Calculations on Er5Ru2Zn2 (I4/mmm) with r2SCAN meta-GGA (remark: 4f levels left out) yield a calculated E_gap of 0.00 eV.

Calculations on Rb2KScAs2O6 (P-3m1) with HSE06 hybrid DFT yield a calculated E_gap of 4.50 eV.

Calculations on LiCo2AlO4 (P-42m) with r2SCAN+U yield a calculated E_gap of 2.43 eV.

Calculations on Au2ICl (Cmm2) with r2SCAN+rVV10 yield a calculated E_gap of 1.36 eV.

With r2SCAN meta-GGA, we obtain for Zr5MnAl3 (P63/mcm) a calculated E_gap of 0.00 eV.

Calculations on BaGa2SnSe6 (P1) with HSEsol yield a calculated E_gap of 2.50 eV. Experiment gives BaGa2SnSe6 (trigonal, R3) a band gap of 1.95 eV.

With HSE06 hybrid DFT, we obtain for Zr(IO3)4 (P4/n) a calculated E_gap of 4.76 eV.

Calculations on SnGeTe2 (R3m) with HSE06 hybrid DFT yield a calculated E_gap of 0.57 eV.